First-principles data

Task: estimate the r²SCAN+U result for monoclinic MgFeP₄O₁₂ (space group C2/c) (300 K).
Answer: Λ_median of heat-carrying phonons 20 nm, median group velocity of heat-carrying phonons 3.2 km/s and median lifetime of the phonons responsible for heat conduction 5.6 ps

Q: What does DFT-r2SCAN give for orthorhombic Cs₂LiNd(BO₃)₂ (space group Pbcm) (300 K)?
A: The Λ_median of heat-carrying phonons is 7.0 nm, the median group velocity of heat-carrying phonons is 1.6 km/s and the median lifetime of the phonons responsible for heat conduction is 4.5 ps.

Task: estimate the DFT-r2SCAN result for Ba2LaRuO6 (space group R-3) (at 300 K).
Answer: Λ_median of heat-carrying phonons 1.9 nm, median group velocity of heat-carrying phonons 1.9 km/s and median lifetime of the phonons responsible for heat conduction 1.1 ps

Task: estimate the r²SCAN+rVV10 result for monoclinic Pd(SO₄)₂ (space group C2/m) (300 K).
Answer: Λ_median of heat-carrying phonons 16 nm, median group velocity of heat-carrying phonons 2.7 km/s and median lifetime of the phonons responsible for heat conduction 4.8 ps

Q: What does DFT-r2SCAN give for rhombohedral Ba₂EuTaO₆ (space group R-3) (300 K)?
A: The Λ_median of heat-carrying phonons is 2.0 nm, the median group velocity of heat-carrying phonons is 1.9 km/s and the median lifetime of the phonons responsible for heat conduction is 1.3 ps.

Q: What does DFT-r2SCAN give for CaTa2O6 (space group P42/mnm) (at 300 K)?
A: The Λ_median of heat-carrying phonons is 7.1 nm and the median lifetime of the phonons responsible for heat conduction is 2.1 ps.

Task: estimate the DFT-r2SCAN result for CoZr6Cl15 (space group Im-3m) (at 600 K).
Answer: Λ_median of heat-carrying phonons 21 nm, median group velocity of heat-carrying phonons 2.1 km/s and median lifetime of the phonons responsible for heat conduction 8.6 ps

Q: What does r²SCAN+U give for monoclinic AgFe(SeO₄)₂ (space group C2/m) (300 K)?
A: The Λ_median of heat-carrying phonons is 2.1 nm and the median lifetime of the phonons responsible for heat conduction is 1.1 ps.

Q: What does r²SCAN+U give for cubic Ca₃Ge₃Mo₂O₁₂ (space group Ia-3d) (600 K)?
A: The Λ_median of heat-carrying phonons is 18 nm, the median group velocity of heat-carrying phonons is 3.4 km/s and the median lifetime of the phonons responsible for heat conduction is 4.8 ps.

Task: estimate the r²SCAN+U result for monoclinic RbCr₃O₈ (space group C2/m) (300 K).
Answer: Λ_median of heat-carrying phonons 3.1 nm, median group velocity of heat-carrying phonons 2.0 km/s and median lifetime of the phonons responsible for heat conduction 1.5 ps

Q: What does DFT-r2SCAN give for monoclinic NbP₄O₁₂ (space group C2/c) (300 K)?
A: The Λ_median of heat-carrying phonons is 22 nm, the median group velocity of heat-carrying phonons is 3.3 km/s and the median lifetime of the phonons responsible for heat conduction is 5.6 ps.

Q: What does DFT-r2SCAN give for K3NpO4(OH)2·2H2O (space group P21/c) (at 300 K)?
A: The Λ_median of heat-carrying phonons is 8.9 nm.

Q: What does r²SCAN+U give for cubic PrCu₃Fe₄O₁₂ (space group Im-3) (300 K)?
A: The Λ_median of heat-carrying phonons is 97 nm, the median group velocity of heat-carrying phonons is 3.8 km/s and the median lifetime of the phonons responsible for heat conduction is 26 ps.

Task: estimate the DFT-r2SCAN result for cubic Cs₂B₁₂H₁₂ (space group Fm-3) (300 K).
Answer: Λ_median of heat-carrying phonons 35 nm and median lifetime of the phonons responsible for heat conduction 20 ps

Q: What does r²SCAN+U give for Cu6CrO8 (space group Pm-3) (at 600 K)?
A: The Λ_median of heat-carrying phonons is 30 nm, the median group velocity of heat-carrying phonons is 4.3 km/s and the median lifetime of the phonons responsible for heat conduction is 6.2 ps.

Task: estimate the DFT-r2SCAN result for α-SrCN₂ (space group Pnma) (300 K).
Answer: Λ_median of heat-carrying phonons 27 nm and median lifetime of the phonons responsible for heat conduction 12 ps